{"formula": "bare W(110) surface", "case": "reaction SiH3(NSi2H6) → SiH2(NSi2H6)* + H* at a full inhibitor layer of aniline (bound by aniline → C6H6N* + ½ H2; 2.0 per nm²), A = 1.48 nm², P = 10 Pa", "xc": "transition-state theory on r²SCAN+rVV10", "remark": "not checked against measurements; from a constrained structure, not a true saddle; other bonds change too; with estimated vibrations", "log10 of the reverse rate constant in s⁻¹ (250 °C)": 11.3}